Calculated properties

phenol adsorbed on TiN(111), with a full layer of NH in the places of the next N, adsorbed as the whole molecule, 1.08 per square nanometre by vdW-DF2 (remark: not checked against measurements; an idealized termination) → binding energy to the surface (negative if bound) -0.49 eV
hydrogen interstitial in the subsurface region of Ru(0001), 15.7 H/nm² adlayer (9 per cell), weakest-bound atom placed in its most stable position at most 2.15 Å beneath the surface, all others adsorbed by rev-vdW-DF2 → H vibrational frequency (lowest of three modes, frozen lattice) 737 1/cm, wavenumber ν̃ of the second highest of three localised hydrogen vibrations in a static lattice 1051 1/cm, H local vibrational mode (LVM) frequency, highest of three, host frozen 1055 1/cm
the gas-phase dissociative electron attachment e⁻ + Bi(SH)2 → Bi(SH)⁻ + SH by B2GP-PLYP-D3(BJ)//ωB97X-D3(BJ) (remark: not checked against measurements) → minimum energy thermochemically required for the reaction at 0 K 0.59 eV
SiC [F-43m], B substituting for Si at an intrinsic stacking fault (ISF) on (111), charge q = -1, vs. the same site in the bulk on the polar fault's lower-energy side by HSE06 on r²SCAN geometries (VASP) (remark: not checked against measurements; uncertain by about 0.01 eV from the potential step across the fault) → E_site at d = 0.3 Å from the fault center (cation-face side, hexagonal layer) 0.130 eV, relative defect energy ΔE at a hexagonal (h) site 2.2 Å from the fault mid-plane towards the anion-polar face 0.011 eV, segregation energy E_seg (negative if favorable) in locally cubic stacking, 4.7 Å from the fault center on the anion-face side -0.009 eV
the gas-phase reaction Si(CH3)3(OCH(CH2N(CH3)2)(CH3)) → CH3N(CH3)CH2C(CH3)O + SiH(CH3)3 by rev-vdW-DF2//PBE0-D3(BJ) (remark: not checked against measurements) → enthalpy of reaction at 298 K 146.0 kJ/mol
substitutional defect Nb_S in an unsupported 2H-MoS₂ sheet one monolayer thick by HSE06 (remark: not checked against measurements) → formation energy of the uncharged defect relative to body-centred cubic niobium and alpha-sulfur 3.93 eV
gaseous FeF2(CO)2, name: dicarbonyldifluoroiron by B2GP-PLYP-D3(BJ)//ωB97X-D3(BJ) (remark: not checked against measurements; a ground state's spin is unsure) → adiabatic ionization energy 9.17 eV, adiabatic EA 1.60 eV, vertical detachment energy of the anion 2.45 eV
BaTiO₃ in its perovskite form, (001) film clamped to the lattice of SrMoO3, space group Cm, pseudocubic axes a ≤ b by r²SCAN+rVV10 (remark: this method missed its lab check; the cell is polar, so this may be a frozen ferroelectric's response; r2SCAN+rVV10 missed a lab check of how strain shifts anatase's soft mode) → soft phonon frequency for polarization along a 126 1/cm, frequency of the b-polarised soft phonon 126 1/cm, soft-mode frequency ωs in the c direction 152 1/cm, soft-mode dielectric strength normalised to the sum over all polar phonons (E ∥ a) 0.60, soft-mode fraction of the ionic dielectric constant along b 0.60, soft-mode share of the c-axis lattice permittivity 0.22
OH-terminated amorphous HfO₂ (6.7 OH nm⁻²), reaction O-H* + HfCpCl3 → O-Hf(C5H5)Cl2* + HCl (HfCpCl3 = trichloro(cyclopentadienyl)hafnium) at a full inhibitor layer of (dimethylamino)trimethylsilane (bound by SiMe3(NMe2) + H* → SiC3H9* + C2H7N; 2.5 per nm²), 1.19 nm² supercell by ωB97M-V//r²SCAN+rVV10 (remark: not checked against measurements; one patch of a glass that a learned potential made) → overall reaction energy, separated reactants to separated products -0.18 eV
W [Im-3m], in uniaxial strain normal to (100), lateral lattice held by PBEsol → σ_true at 1.2% tensile strain 6.36 GPa, σ_true at 3% tensile strain 14.9 GPa, σ_true at 6% tensile strain 26.7 GPa, σ_true at 9% tensile strain 35.9 GPa, σ_true at 12% tensile strain 42.5 GPa, σ_true at 15% tensile strain 46.8 GPa
gas-phase reaction ZnCl(NiPr2) → ZnHCl + iPrN=CMe2 by PBE0-D3(BJ) → transition-state imaginary wavenumber (magnitude) 778 1/cm, TS C-H bond distance (cleaving bond) 1.607 Å, TS Zn-N bond distance (cleaving bond) 1.993 Å, forming Zn-H bond length in the transition state 1.710 Å
amorphous In-Ga-Zn oxide (In:Ga:Zn = 3:1:2), H atom (neighbours Zn at 1.90 Å (which has 4 O), In at 2.08 Å (5 O), In at 2.44 Å (5 O); nearest O at 2.27 and 2.30 Å) with the most spin in its sphere at interstitial H (charge 0; as H on metal; nearest metals Zn at 1.9 Å, In at 2.1 Å, In at 2.4 Å, Zn at 2.8 Å and In at 3.3 Å) by HSE06 on r²SCAN geometries (remark: a learned potential made the glass; the structure isn't a minimum in HSE06; this form is never the stable one in HSE06) → Fermi contact term of the ¹H hyperfine interaction 887 MHz, principal value of A(¹H) with the smallest magnitude 883 MHz, A_mid(¹H) (hyperfine principal value of intermediate magnitude) 888 MHz, principal hyperfine parameter Aii of ¹H (largest in magnitude) 891 MHz
Si, substitutional C complexed with substitutional Pt (C_Si–Pt_Si), net charge 0 e by r2SCAN (remark: such values missed their lab check; one k-point can split like atoms by about 0.3 eV; the frozen core may make Si's shifts 10 to 20% too large) → average initial-state Si 2p core-level shift (CLS, binding-energy scale) from pristine bulk for 2 atoms in the shell 2.5 Å from the defect center, lower in value of the shell's 2 environments 0.41 eV, initial-state chemical shift of the silicon 2p binding energy, referenced to the perfect lattice, for the atom with the higher value of 2 distinct kinds lying 2.5 Å from the centre of the defect 0.44 eV, initial-state Si 2p core-level binding-energy shift relative to the perfect crystal (single atom 3.1 Å from the defect center, lower value of the 2 inequivalent sites at that distance) 0.41 eV, Si 2p BE(defective) − BE(pristine), initial state only, 2-atom mean for the higher-valued of 2 kinds of site at 3.1 Å from the defect centre 0.47 eV, initial-state Si 2p BE shift vs. the perfect crystal (avg. of 5 atoms, 3.8 Å from defect center) 0.00 eV, initial-state Si 2p BE shift vs. the perfect crystal (avg. of 3 atoms, 4.5 Å from defect center) -0.14 eV
non-crystalline SiBCN with 8 atom % H (represented by Si₂₈B₂₄N₅₄C₈H₁₀), reaction B-C + H2 → B-H + H-C of one molecule with one B-C bond, at one 1.64 Å bond picked for a low transition state, with the attacked B bonded to 1 N and 2 C, and the leaving C to 2 B and 2 Si at angles of 91°, 117° and 121° to the bond, in the product by r²SCAN+rVV10 (remark: the glass is a bond-switching model) → atoms-in-molecules (AIM) charge on the B undergoing attack 1.98 e, net Bader charge on the departing C -2.04 e, AIM charge on the attacking hydrogen atom from the reactant molecule -0.63 e, AIM charge on the hydrogen atom being transferred 0.02 e
InGaZnO₄ quenched into the amorphous state at 3 K ps⁻¹, O atom (bonded to 2 In and 1 Zn; 3.77 Å from the defect) at interstitial H (charge -1; as H on metal; nearest metals In at 1.8 Å, Ga at 2.1 Å, Ga at 2.6 Å, Ga at 2.8 Å and Ga at 2.8 Å) by r2SCAN (remark: not checked against measurements; a learned potential made the glass; usually not the lowest form at this charge; includes a lasting rearrangement of the glass; without the cell's charged background, about 0.2 eV higher per unit of positive charge; with the core hole its sign may differ) → initial-state oxygen 1s core-electron binding energy minus its mean value in the film without defects -0.49 eV, change in the atom's initial-state O 1s binding energy on introducing the defect 0.07 eV
Cd [P63/mmc], coherent twin boundary on (10-11), after sliding sideways from the ideal structure by r2SCAN (remark: the crystal is soft or unstable, so it depends on the cell's height; rough) → expansion normal to the fault plane 0.09 Å